Relaxed structures from a DFT study of the reaction SiH2Cl* → SiHCl* + H* (decomposition of an adsorbed fragment; the group's H moves to a surface Si atom that is three or more bonds from its site, and its Si atom bonds to a surface C atom that is two bonds from its site) at the two atoms of one dimer (Si-SiH2Cl and Si-Cl) on otherwise clean Si(001)-2×1, with one C atom in the nearest like top site that isn't bonded to the site

They can include metastable forms and reference structures, such as a clean host or a free molecule. Learned potentials proposed many of the starting structures, and made any amorphous part.

A slab (CCl2H34Si112), relaxed in r2SCAN+rVV10 with the first 64 atoms held:
149
Lattice="15.3748 0 0 0 15.3748 0 0 0 25" pbc="T T F"
H 1.922 0.789 6
H 5.766 0.789 6
H 9.609 0.789 6
H 13.453 0.789 6
H 1.922 3.055 6
H 5.766 3.055 6
H 9.609 3.055 6
H 13.453 3.055 6
H 1.922 4.633 6
H 5.766 4.633 6
H 9.609 4.633 6
H 13.453 4.633 6
H 1.922 6.899 6
H 5.766 6.899 6
H 9.609 6.899 6
H 13.453 6.899 6
H 1.922 8.476 6
H 5.766 8.476 6
H 9.609 8.476 6
H 13.453 8.476 6
H 1.922 10.742 6
H 5.766 10.742 6
H 9.609 10.742 6
H 13.453 10.742 6
H 1.922 12.32 6
H 5.766 12.32 6
H 9.609 12.32 6
H 13.453 12.32 6
H 1.922 14.586 6
H 5.766 14.586 6
H 9.609 14.586 6
H 13.453 14.586 6
Si 1.922 1.922 6.968
Si 5.766 1.922 6.968
Si 9.609 1.922 6.968
Si 13.453 1.922 6.968
Si 1.922 5.766 6.968
Si 5.766 5.766 6.968
Si 9.609 5.766 6.968
Si 13.453 5.766 6.968
Si 1.922 9.609 6.968
Si 5.766 9.609 6.968
Si 9.609 9.609 6.968
Si 13.453 9.609 6.968
Si 1.922 13.453 6.968
Si 5.766 13.453 6.968
Si 9.609 13.453 6.968
Si 13.453 13.453 6.968
Si 0 1.922 8.327
Si 3.844 1.922 8.327
Si 7.687 1.922 8.327
Si 11.531 1.922 8.327
Si 0 5.766 8.327
Si 3.844 5.766 8.327
Si 7.687 5.766 8.327
Si 11.531 5.766 8.327
Si 0 9.609 8.327
Si 3.844 9.609 8.327
Si 7.687 9.609 8.327
Si 11.531 9.609 8.327
Si 0 13.453 8.327
Si 3.844 13.453 8.327
Si 7.687 13.453 8.327
Si 11.531 13.453 8.327
Si 3.878 0.006 9.701
Si 15.315 -0.001 9.684
Si 3.893 3.843 9.67
Si 7.661 3.846 9.675
Si 11.585 3.847 9.673
Si 15.356 3.845 9.687
Si 3.877 7.68 9.697
Si 7.626 7.689 9.677
Si 11.57 7.691 9.671
Si 15.318 7.687 9.686
Si 3.903 11.534 9.68
Si 7.673 11.533 9.691
Si 11.581 11.531 9.695
Si 15.349 11.531 9.692
Si 7.621 15.371 9.682
Si 11.55 15.367 9.682
Si 1.897 0 10.941
Si 1.95 3.842 10.945
Si 9.631 3.86 10.921
Si 1.899 7.686 10.944
Si 9.599 7.733 10.897
Si 1.949 11.531 10.94
Si 9.579 15.322 10.927
Si 9.629 11.532 10.972
Si 5.769 3.837 11.116
Si 13.468 3.847 11.133
Si 13.431 7.693 11.149
Si 5.79 11.543 11.137
Si 13.424 15.366 11.144
Si 5.761 0.023 11.178
Si 5.762 7.661 11.167
Si 13.469 11.527 11.158
Si 9.568 1.894 12.179
Si 9.591 5.82 12.191
Si 1.924 1.919 12.272
Si 1.924 5.765 12.272
Si 1.922 9.61 12.269
Si 9.635 9.602 12.264
Si 9.595 13.444 12.321
Si 1.918 13.453 12.268
Si 13.462 1.928 12.537
Si 5.75 9.613 12.529
Si 5.804 1.97 12.584
Si 5.792 5.711 12.57
Si 13.453 5.757 12.55
Si 13.436 9.606 12.575
Si 5.768 13.458 12.566
Si 13.44 13.453 12.571
Si 11.387 1.894 13.713
Si 11.381 5.817 13.744
Si 7.787 9.531 13.737
Si 0.106 1.809 13.808
Si 3.748 2.036 13.806
Si 7.889 2.123 13.789
Si 7.873 5.52 13.762
Si 3.746 5.646 13.806
Si 0.106 5.872 13.808
Si 0.106 9.5 13.804
Si 3.737 9.72 13.804
Si 11.391 9.676 13.82
Si 3.732 13.348 13.805
Si 0.106 13.559 13.807
Si 11.42 13.318 13.857
Si 7.773 13.604 13.863
C 8.519 3.834 14.314
Si 10.307 3.848 14.396
Si 2.854 0.008 14.536
Si 0.983 3.841 14.543
Si 2.868 7.681 14.533
Si 0.993 11.528 14.54
Si 10.451 15.311 14.547
Si 8.686 11.547 14.6
Si 8.368 7.564 14.961
Si 10.764 7.719 14.977
Si 8.258 0.165 15.201
Si 3.202 3.841 15.266
Si 0.643 7.687 15.259
Si 3.218 11.533 15.269
Si 10.917 11.495 15.286
Si 0.629 15.372 15.271
Cl 11.488 7.648 16.925
H 6.014 7.713 17.086
Si 7.485 7.919 17.096
Cl 7.815 9.902 17.605
H 8.097 7.082 18.153

A slab (CCl2H34Si112), relaxed in r2SCAN+rVV10 with the first 64 atoms held:
149
Lattice="15.3748 0 0 0 15.3748 0 0 0 25" pbc="T T F"
H 1.922 0.789 6
H 5.766 0.789 6
H 9.609 0.789 6
H 13.453 0.789 6
H 1.922 3.055 6
H 5.766 3.055 6
H 9.609 3.055 6
H 13.453 3.055 6
H 1.922 4.633 6
H 5.766 4.633 6
H 9.609 4.633 6
H 13.453 4.633 6
H 1.922 6.899 6
H 5.766 6.899 6
H 9.609 6.899 6
H 13.453 6.899 6
H 1.922 8.476 6
H 5.766 8.476 6
H 9.609 8.476 6
H 13.453 8.476 6
H 1.922 10.742 6
H 5.766 10.742 6
H 9.609 10.742 6
H 13.453 10.742 6
H 1.922 12.32 6
H 5.766 12.32 6
H 9.609 12.32 6
H 13.453 12.32 6
H 1.922 14.586 6
H 5.766 14.586 6
H 9.609 14.586 6
H 13.453 14.586 6
Si 1.922 1.922 6.968
Si 5.766 1.922 6.968
Si 9.609 1.922 6.968
Si 13.453 1.922 6.968
Si 1.922 5.766 6.968
Si 5.766 5.766 6.968
Si 9.609 5.766 6.968
Si 13.453 5.766 6.968
Si 1.922 9.609 6.968
Si 5.766 9.609 6.968
Si 9.609 9.609 6.968
Si 13.453 9.609 6.968
Si 1.922 13.453 6.968
Si 5.766 13.453 6.968
Si 9.609 13.453 6.968
Si 13.453 13.453 6.968
Si 0 1.922 8.327
Si 3.844 1.922 8.327
Si 7.687 1.922 8.327
Si 11.531 1.922 8.327
Si 0 5.766 8.327
Si 3.844 5.766 8.327
Si 7.687 5.766 8.327
Si 11.531 5.766 8.327
Si 0 9.609 8.327
Si 3.844 9.609 8.327
Si 7.687 9.609 8.327
Si 11.531 9.609 8.327
Si 0 13.453 8.327
Si 3.844 13.453 8.327
Si 7.687 13.453 8.327
Si 11.531 13.453 8.327
Si 3.878 0.006 9.699
Si 15.316 -0.001 9.684
Si 3.892 3.843 9.671
Si 7.661 3.845 9.675
Si 11.587 3.847 9.672
Si 15.358 3.844 9.687
Si 3.875 7.681 9.698
Si 7.624 7.689 9.677
Si 11.568 7.692 9.673
Si 15.317 7.687 9.685
Si 3.902 11.533 9.682
Si 7.672 11.533 9.692
Si 11.58 11.53 9.697
Si 15.348 11.532 9.692
Si 7.621 15.371 9.681
Si 11.554 15.368 9.68
Si 1.898 0.002 10.941
Si 1.949 3.844 10.947
Si 9.633 3.859 10.919
Si 1.897 7.687 10.944
Si 9.595 7.736 10.9
Si 1.947 11.533 10.941
Si 9.582 15.325 10.921
Si 9.627 11.529 10.976
Si 5.769 3.838 11.116
Si 13.471 3.846 11.132
Si 13.431 7.692 11.149
Si 5.79 11.539 11.141
Si 13.425 15.367 11.145
Si 5.76 0.024 11.176
Si 5.762 7.662 11.167
Si 13.469 11.526 11.159
Si 9.569 1.894 12.178
Si 9.592 5.818 12.186
Si 1.925 1.92 12.273
Si 1.924 5.766 12.274
Si 1.918 9.612 12.267
Si 9.624 9.601 12.279
Si 9.596 13.449 12.312
Si 1.919 13.455 12.267
Si 13.465 1.928 12.538
Si 13.461 5.755 12.549
Si 5.749 9.609 12.537
Si 5.803 1.97 12.583
Si 5.791 5.712 12.57
Si 13.441 9.604 12.577
Si 5.765 13.46 12.562
Si 13.444 13.453 12.571
Si 11.389 1.895 13.712
Si 11.386 5.81 13.734
Si 0.109 1.811 13.81
Si 3.747 2.037 13.807
Si 7.888 2.122 13.787
Si 7.874 5.52 13.756
Si 3.746 5.649 13.804
Si 0.11 5.876 13.814
Si 0.109 9.494 13.811
Si 7.776 9.525 13.768
Si 3.73 9.715 13.798
Si 11.393 9.666 13.821
Si 3.732 13.347 13.805
Si 0.108 13.559 13.807
Si 7.772 13.617 13.85
Si 11.419 13.327 13.854
C 8.519 3.834 14.308
Si 10.307 3.847 14.393
Si 2.855 0.007 14.536
Si 0.984 3.844 14.544
Si 2.869 7.68 14.543
Si 0.992 11.526 14.539
Si 10.445 15.318 14.547
Si 8.687 11.56 14.567
Si 8.381 7.548 14.969
Si 10.774 7.704 14.973
Si 8.252 0.168 15.206
Si 3.204 3.844 15.263
Si 0.64 7.687 15.28
Si 3.216 11.527 15.262
Si 10.902 11.496 15.266
Si 0.63 15.372 15.27
Cl 11.506 7.624 16.922
Cl 5.475 8.059 16.945
Si 7.526 7.75 17.13
H 8.072 8.935 17.834
H 7.714 6.535 17.955

A slab (CCl2H34Si112), relaxed in r2SCAN+rVV10 with the first 64 atoms held:
149
Lattice="15.3748 0 0 0 15.3748 0 0 0 25" pbc="T T F"
H 1.922 0.789 6
H 5.766 0.789 6
H 9.609 0.789 6
H 13.453 0.789 6
H 1.922 3.055 6
H 5.766 3.055 6
H 9.609 3.055 6
H 13.453 3.055 6
H 1.922 4.633 6
H 5.766 4.633 6
H 9.609 4.633 6
H 13.453 4.633 6
H 1.922 6.899 6
H 5.766 6.899 6
H 9.609 6.899 6
H 13.453 6.899 6
H 1.922 8.476 6
H 5.766 8.476 6
H 9.609 8.476 6
H 13.453 8.476 6
H 1.922 10.742 6
H 5.766 10.742 6
H 9.609 10.742 6
H 13.453 10.742 6
H 1.922 12.32 6
H 5.766 12.32 6
H 9.609 12.32 6
H 13.453 12.32 6
H 1.922 14.586 6
H 5.766 14.586 6
H 9.609 14.586 6
H 13.453 14.586 6
Si 1.922 1.922 6.968
Si 5.766 1.922 6.968
Si 9.609 1.922 6.968
Si 13.453 1.922 6.968
Si 1.922 5.766 6.968
Si 5.766 5.766 6.968
Si 9.609 5.766 6.968
Si 13.453 5.766 6.968
Si 1.922 9.609 6.968
Si 5.766 9.609 6.968
Si 9.609 9.609 6.968
Si 13.453 9.609 6.968
Si 1.922 13.453 6.968
Si 5.766 13.453 6.968
Si 9.609 13.453 6.968
Si 13.453 13.453 6.968
Si 0 1.922 8.327
Si 3.844 1.922 8.327
Si 7.687 1.922 8.327
Si 11.531 1.922 8.327
Si 0 5.766 8.327
Si 3.844 5.766 8.327
Si 7.687 5.766 8.327
Si 11.531 5.766 8.327
Si 0 9.609 8.327
Si 3.844 9.609 8.327
Si 7.687 9.609 8.327
Si 11.531 9.609 8.327
Si 0 13.453 8.327
Si 3.844 13.453 8.327
Si 7.687 13.453 8.327
Si 11.531 13.453 8.327
Si 3.886 0.007 9.704
Si 11.584 -0.002 9.668
Si 15.326 0.004 9.684
Si 3.881 3.843 9.666
Si 7.652 3.845 9.672
Si 11.573 3.84 9.683
Si 15.341 3.842 9.695
Si 3.885 7.683 9.702
Si 7.629 7.691 9.678
Si 11.576 7.69 9.667
Si 15.328 7.685 9.681
Si 3.895 11.531 9.679
Si 7.656 11.53 9.686
Si 11.561 11.53 9.704
Si 15.342 11.532 9.695
Si 7.64 15.372 9.684
Si 1.905 0.003 10.945
Si 1.94 3.844 10.943
Si 9.609 3.838 10.93
Si 1.906 7.685 10.944
Si 9.608 7.728 10.891
Si 1.944 11.531 10.943
Si 9.622 15.324 10.899
Si 9.597 11.52 10.981
Si 13.444 0.009 11.147
Si 5.758 3.85 11.105
Si 13.443 7.681 11.135
Si 5.777 11.534 11.136
Si 5.778 0.024 11.179
Si 13.451 3.834 11.154
Si 5.772 7.673 11.179
Si 13.454 11.538 11.158
Si 9.621 1.863 12.197
Si 9.597 5.812 12.175
Si 1.92 1.924 12.275
Si 1.927 5.765 12.273
Si 1.923 9.608 12.27
Si 9.572 9.586 12.283
Si 1.923 13.454 12.271
Si 9.613 13.455 12.283
Si 13.463 9.598 12.546
Si 13.424 1.923 12.584
Si 5.786 1.985 12.57
Si 5.794 5.714 12.567
Si 13.454 5.759 12.552
Si 5.77 9.619 12.559
Si 5.77 13.455 12.554
Si 13.445 13.469 12.566
Si 7.884 5.543 13.745
Si 11.375 5.811 13.733
Si 0.099 1.812 13.811
Si 11.354 1.793 13.812
Si 3.741 2.049 13.81
Si 7.858 2.22 13.776
Si 3.749 5.647 13.807
Si 0.109 5.871 13.807
Si 0.111 9.495 13.808
Si 7.793 9.617 13.816
Si 11.419 9.572 13.775
Si 3.74 9.719 13.804
Si 3.741 13.346 13.804
Si 7.798 13.435 13.805
Si 0.108 13.566 13.806
Si 11.416 13.593 13.827
C 8.548 3.871 14.322
Si 10.343 3.824 14.416
Si 2.872 0.008 14.535
Si 0.984 3.84 14.545
Si 2.869 7.683 14.535
Si 0.983 11.532 14.539
Si 10.503 11.575 14.539
Si 8.67 0.135 14.589
Si 8.315 7.578 14.971
Si 10.708 7.681 14.998
Si 8.296 11.537 15.19
Si 0.648 0.001 15.263
Si 10.894 0.015 15.306
Si 3.204 3.849 15.28
Si 0.643 7.682 15.266
Si 3.207 11.532 15.261
Cl 11.471 7.631 16.93
H 5.987 7.267 17.054
Si 7.463 7.425 17.14
H 8.036 6.255 17.847
Cl 7.851 9.114 18.252

A slab (CCl2H34Si112), relaxed in r2SCAN+rVV10 with the first 64 atoms held:
149
Lattice="15.3748 0 0 0 15.3748 0 0 0 25" pbc="T T F"
H 1.922 0.789 6
H 5.766 0.789 6
H 9.609 0.789 6
H 13.453 0.789 6
H 1.922 3.055 6
H 5.766 3.055 6
H 9.609 3.055 6
H 13.453 3.055 6
H 1.922 4.633 6
H 5.766 4.633 6
H 9.609 4.633 6
H 13.453 4.633 6
H 1.922 6.899 6
H 5.766 6.899 6
H 9.609 6.899 6
H 13.453 6.899 6
H 1.922 8.476 6
H 5.766 8.476 6
H 9.609 8.476 6
H 13.453 8.476 6
H 1.922 10.742 6
H 5.766 10.742 6
H 9.609 10.742 6
H 13.453 10.742 6
H 1.922 12.32 6
H 5.766 12.32 6
H 9.609 12.32 6
H 13.453 12.32 6
H 1.922 14.586 6
H 5.766 14.586 6
H 9.609 14.586 6
H 13.453 14.586 6
Si 1.922 1.922 6.968
Si 5.766 1.922 6.968
Si 9.609 1.922 6.968
Si 13.453 1.922 6.968
Si 1.922 5.766 6.968
Si 5.766 5.766 6.968
Si 9.609 5.766 6.968
Si 13.453 5.766 6.968
Si 1.922 9.609 6.968
Si 5.766 9.609 6.968
Si 9.609 9.609 6.968
Si 13.453 9.609 6.968
Si 1.922 13.453 6.968
Si 5.766 13.453 6.968
Si 9.609 13.453 6.968
Si 13.453 13.453 6.968
Si 0 1.922 8.327
Si 3.844 1.922 8.327
Si 7.687 1.922 8.327
Si 11.531 1.922 8.327
Si 0 5.766 8.327
Si 3.844 5.766 8.327
Si 7.687 5.766 8.327
Si 11.531 5.766 8.327
Si 0 9.609 8.327
Si 3.844 9.609 8.327
Si 7.687 9.609 8.327
Si 11.531 9.609 8.327
Si 0 13.453 8.327
Si 3.844 13.453 8.327
Si 7.687 13.453 8.327
Si 11.531 13.453 8.327
Si 3.887 0.007 9.704
Si 15.326 0.004 9.684
Si 3.881 3.844 9.667
Si 7.651 3.845 9.672
Si 11.574 3.841 9.684
Si 15.342 3.841 9.694
Si 3.885 7.682 9.702
Si 7.629 7.691 9.678
Si 11.578 7.69 9.667
Si 15.329 7.685 9.679
Si 3.894 11.532 9.679
Si 7.654 11.53 9.685
Si 11.563 11.531 9.702
Si 15.342 11.533 9.693
Si 7.64 15.372 9.686
Si 11.583 15.373 9.67
Si 1.906 0.005 10.945
Si 1.94 3.845 10.945
Si 9.609 3.839 10.931
Si 1.905 7.687 10.944
Si 9.608 7.726 10.889
Si 1.941 11.534 10.942
Si 9.621 15.322 10.904
Si 9.598 11.523 10.975
Si 13.444 0.009 11.147
Si 5.759 3.85 11.106
Si 13.445 7.681 11.134
Si 5.775 11.532 11.136
Si 5.779 0.022 11.181
Si 13.453 3.834 11.154
Si 5.772 7.672 11.178
Si 13.456 11.539 11.157
Si 9.62 1.864 12.198
Si 9.593 5.813 12.18
Si 1.921 1.925 12.275
Si 1.926 5.766 12.274
Si 1.922 9.612 12.267
Si 9.575 9.589 12.273
Si 1.922 13.456 12.27
Si 9.608 13.451 12.289
Si 13.47 9.598 12.544
Si 13.426 1.923 12.584
Si 5.786 1.984 12.571
Si 5.794 5.715 12.569
Si 13.46 5.76 12.553
Si 5.768 9.617 12.557
Si 5.768 13.452 12.557
Si 13.447 13.469 12.566
Si 11.38 5.808 13.73
Si 0.101 1.815 13.812
Si 11.356 1.792 13.811
Si 3.741 2.049 13.812
Si 7.858 2.217 13.777
Si 7.88 5.54 13.754
Si 3.747 5.651 13.804
Si 0.112 5.877 13.814
Si 0.116 9.493 13.811
Si 7.797 9.615 13.803
Si 11.423 9.575 13.764
Si 3.736 9.718 13.796
Si 3.738 13.343 13.804
Si 7.794 13.425 13.814
Si 0.108 13.566 13.807
Si 11.417 13.589 13.828
C 8.549 3.868 14.326
Si 10.344 3.823 14.417
Si 2.873 0.007 14.536
Si 0.985 3.844 14.547
Si 2.877 7.684 14.544
Si 0.987 11.531 14.536
Si 10.503 11.571 14.538
Si 8.667 0.128 14.589
Si 8.324 7.582 14.959
Si 10.716 7.683 14.983
Si 8.296 11.522 15.198
Si 0.649 0.002 15.262
Si 10.891 0.012 15.302
Si 3.206 3.853 15.276
Si 0.645 7.686 15.28
Si 3.21 11.526 15.26
Cl 11.477 7.65 16.921
Cl 5.441 8.026 16.965
Si 7.489 7.689 17.135
H 7.659 6.425 17.889
H 8.047 8.821 17.91

A slab (CCl2H34Si112), relaxed in r2SCAN+rVV10 with the first 64 atoms held:
149
Lattice="15.3748 0 0 0 15.3748 0 0 0 25" pbc="T T F"
H 1.922 0.789 6
H 5.766 0.789 6
H 9.609 0.789 6
H 13.453 0.789 6
H 1.922 3.055 6
H 5.766 3.055 6
H 9.609 3.055 6
H 13.453 3.055 6
H 1.922 4.633 6
H 5.766 4.633 6
H 9.609 4.633 6
H 13.453 4.633 6
H 1.922 6.899 6
H 5.766 6.899 6
H 9.609 6.899 6
H 13.453 6.899 6
H 1.922 8.476 6
H 5.766 8.476 6
H 9.609 8.476 6
H 13.453 8.476 6
H 1.922 10.742 6
H 5.766 10.742 6
H 9.609 10.742 6
H 13.453 10.742 6
H 1.922 12.32 6
H 5.766 12.32 6
H 9.609 12.32 6
H 13.453 12.32 6
H 1.922 14.586 6
H 5.766 14.586 6
H 9.609 14.586 6
H 13.453 14.586 6
Si 1.922 1.922 6.968
Si 5.766 1.922 6.968
Si 9.609 1.922 6.968
Si 13.453 1.922 6.968
Si 1.922 5.766 6.968
Si 5.766 5.766 6.968
Si 9.609 5.766 6.968
Si 13.453 5.766 6.968
Si 1.922 9.609 6.968
Si 5.766 9.609 6.968
Si 9.609 9.609 6.968
Si 13.453 9.609 6.968
Si 1.922 13.453 6.968
Si 5.766 13.453 6.968
Si 9.609 13.453 6.968
Si 13.453 13.453 6.968
Si 0 1.922 8.327
Si 3.844 1.922 8.327
Si 7.687 1.922 8.327
Si 11.531 1.922 8.327
Si 0 5.766 8.327
Si 3.844 5.766 8.327
Si 7.687 5.766 8.327
Si 11.531 5.766 8.327
Si 0 9.609 8.327
Si 3.844 9.609 8.327
Si 7.687 9.609 8.327
Si 11.531 9.609 8.327
Si 0 13.453 8.327
Si 3.844 13.453 8.327
Si 7.687 13.453 8.327
Si 11.531 13.453 8.327
Si 3.887 0.007 9.704
Si 15.325 0.004 9.684
Si 3.882 3.844 9.667
Si 7.652 3.845 9.673
Si 11.572 3.84 9.684
Si 15.342 3.842 9.695
Si 3.885 7.682 9.702
Si 7.629 7.691 9.678
Si 11.577 7.69 9.667
Si 15.329 7.685 9.68
Si 3.895 11.532 9.679
Si 7.655 11.53 9.685
Si 11.563 11.532 9.702
Si 15.343 11.533 9.694
Si 7.64 15.372 9.686
Si 11.582 15.373 9.67
Si 1.905 0.004 10.945
Si 1.941 3.845 10.945
Si 9.609 3.839 10.932
Si 1.905 7.686 10.944
Si 9.608 7.725 10.889
Si 1.943 11.532 10.942
Si 9.621 15.322 10.904
Si 9.598 11.523 10.975
Si 13.443 0.009 11.147
Si 5.759 3.85 11.106
Si 13.443 7.681 11.134
Si 5.776 11.534 11.136
Si 5.779 0.023 11.181
Si 13.452 3.834 11.154
Si 5.772 7.672 11.179
Si 13.455 11.539 11.156
Si 9.62 1.863 12.199
Si 9.592 5.812 12.181
Si 1.92 1.925 12.276
Si 1.925 5.767 12.275
Si 1.922 9.609 12.269
Si 9.575 9.589 12.27
Si 1.922 13.455 12.269
Si 9.609 13.451 12.288
Si 13.466 9.6 12.542
Si 13.424 1.923 12.584
Si 5.787 1.984 12.571
Si 5.796 5.714 12.571
Si 13.455 5.759 12.552
Si 5.769 9.619 12.556
Si 5.769 13.454 12.556
Si 13.445 13.469 12.565
Si 11.377 5.808 13.731
Si 0.099 1.814 13.811
Si 11.354 1.793 13.813
Si 3.742 2.049 13.812
Si 7.858 2.218 13.778
Si 7.882 5.543 13.758
Si 3.748 5.648 13.808
Si 0.107 5.873 13.811
Si 0.111 9.496 13.808
Si 7.799 9.616 13.802
Si 11.42 9.574 13.763
Si 3.738 9.721 13.801
Si 3.739 13.346 13.802
Si 7.795 13.428 13.814
Si 0.107 13.567 13.806
Si 11.416 13.59 13.829
C 8.551 3.869 14.318
Si 10.344 3.824 14.422
Si 2.872 0.009 14.536
Si 0.983 3.842 14.547
Si 2.868 7.684 14.534
Si 0.983 11.533 14.538
Si 10.504 11.571 14.537
Si 8.669 0.131 14.59
Si 8.321 7.586 14.966
Si 10.715 7.683 14.986
Si 8.296 11.524 15.198
Si 0.648 0.003 15.262
Si 10.893 0.013 15.304
Si 3.203 3.851 15.278
Si 0.643 7.685 15.268
Si 3.207 11.532 15.261
Cl 11.493 7.659 16.913
H 6.045 7.86 17.141
Si 7.511 7.619 17.156
Cl 7.833 5.765 18.004
H 8.169 8.642 18

A slab (CCl2H34Si112), relaxed in r2SCAN+rVV10 with the first 64 atoms held:
149
Lattice="15.3748 0 0 0 15.3748 0 0 0 25" pbc="T T F"
H 1.922 0.789 6
H 5.766 0.789 6
H 9.609 0.789 6
H 13.453 0.789 6
H 1.922 3.055 6
H 5.766 3.055 6
H 9.609 3.055 6
H 13.453 3.055 6
H 1.922 4.633 6
H 5.766 4.633 6
H 9.609 4.633 6
H 13.453 4.633 6
H 1.922 6.899 6
H 5.766 6.899 6
H 9.609 6.899 6
H 13.453 6.899 6
H 1.922 8.476 6
H 5.766 8.476 6
H 9.609 8.476 6
H 13.453 8.476 6
H 1.922 10.742 6
H 5.766 10.742 6
H 9.609 10.742 6
H 13.453 10.742 6
H 1.922 12.32 6
H 5.766 12.32 6
H 9.609 12.32 6
H 13.453 12.32 6
H 1.922 14.586 6
H 5.766 14.586 6
H 9.609 14.586 6
H 13.453 14.586 6
Si 1.922 1.922 6.968
Si 5.766 1.922 6.968
Si 9.609 1.922 6.968
Si 13.453 1.922 6.968
Si 1.922 5.766 6.968
Si 5.766 5.766 6.968
Si 9.609 5.766 6.968
Si 13.453 5.766 6.968
Si 1.922 9.609 6.968
Si 5.766 9.609 6.968
Si 9.609 9.609 6.968
Si 13.453 9.609 6.968
Si 1.922 13.453 6.968
Si 5.766 13.453 6.968
Si 9.609 13.453 6.968
Si 13.453 13.453 6.968
Si 0 1.922 8.327
Si 3.844 1.922 8.327
Si 7.687 1.922 8.327
Si 11.531 1.922 8.327
Si 0 5.766 8.327
Si 3.844 5.766 8.327
Si 7.687 5.766 8.327
Si 11.531 5.766 8.327
Si 0 9.609 8.327
Si 3.844 9.609 8.327
Si 7.687 9.609 8.327
Si 11.531 9.609 8.327
Si 0 13.453 8.327
Si 3.844 13.453 8.327
Si 7.687 13.453 8.327
Si 11.531 13.453 8.327
Si 11.637 3.832 9.637
Si 3.881 0.012 9.71
Si 7.619 0.004 9.693
Si 11.524 0.005 9.7
Si 15.306 0.002 9.686
Si 0.004 3.841 9.679
Si 3.891 3.837 9.661
Si 7.662 3.841 9.663
Si 3.87 7.687 9.691
Si 7.621 7.691 9.671
Si 11.569 7.702 9.666
Si 15.321 7.69 9.68
Si 3.908 11.529 9.696
Si 7.667 11.528 9.701
Si 11.552 11.522 9.718
Si 15.341 11.531 9.694
Si 9.674 3.803 10.832
Si 1.892 0.001 10.94
Si 1.899 7.686 10.943
Si 9.593 7.744 10.886
Si 1.943 11.531 10.943
Si 9.554 0.007 10.979
Si 1.961 3.841 10.95
Si 9.594 11.506 11.027
Si 13.408 0.002 11.145
Si 5.765 3.827 11.097
Si 13.501 3.838 11.113
Si 13.435 7.696 11.133
Si 5.768 0.047 11.203
Si 5.754 7.678 11.152
Si 5.801 11.533 11.174
Si 13.455 11.528 11.162
Si 9.733 5.761 12.022
Si 1.92 1.917 12.277
Si 9.555 1.967 12.252
Si 1.945 5.767 12.275
Si 1.909 9.608 12.269
Si 1.912 13.454 12.267
Si 9.568 13.463 12.322
Si 9.565 9.556 12.361
Si 13.444 1.939 12.538
Si 5.783 5.712 12.505
Si 13.491 5.753 12.504
Si 5.818 2.011 12.63
Si 5.759 9.587 12.585
Si 13.432 9.6 12.576
Si 5.765 13.475 12.581
Si 13.434 13.46 12.568
Si 7.967 5.558 13.444
Si 11.422 5.747 13.639
Si 11.381 2.01 13.744
Si 0.087 1.799 13.799
Si 3.74 2.043 13.82
Si 3.767 5.647 13.816
Si 0.112 5.88 13.787
Si 0.098 9.491 13.813
Si 11.389 9.623 13.839
Si 3.719 9.716 13.805
Si 3.723 13.352 13.807
Si 11.399 13.383 13.832
Si 0.098 13.559 13.806
Si 7.897 2.273 13.902
Si 7.74 9.421 13.929
Si 7.77 13.641 13.87
Si 2.851 0.012 14.545
Si 0.95 3.837 14.506
Si 2.864 7.674 14.538
Si 0.979 11.526 14.539
Si 10.497 0.039 14.57
C 8.473 4.055 14.621
Si 8.616 11.535 14.622
Si 10.437 3.93 14.774
Si 10.82 7.599 14.919
Si 8.441 7.303 14.97
Si 8.303 0.227 15.184
Si 3.146 3.846 15.247
Si 10.838 11.51 15.161
Si 0.637 7.675 15.267
Si 3.203 11.534 15.265
Si 0.621 15.372 15.269
Si 8.011 5.168 16.118
H 10.762 3.941 16.228
Cl 6.019 4.974 16.612
Cl 11.624 7.452 16.835
H 8.772 4.896 17.362
